At the PBEsol on rescaled r2SCAN geometries level, oxygen trapped by the tantalum vacancy in tantalum diboride (space group P6/mmm) (O next to 2 B) (remark: not checked against measurements; the real crystal is probably full of vacancies, unlike this ideal one) shows a binding energy E_b between the vacancy and the O interstitial (zero-point vibrations omitted, positive if binding is favourable) of 1.21 eV and an energy released when the vacancy captures an interstitial O atom (positive if exothermic, with r²SCAN zero-point correction) of 1.22 eV.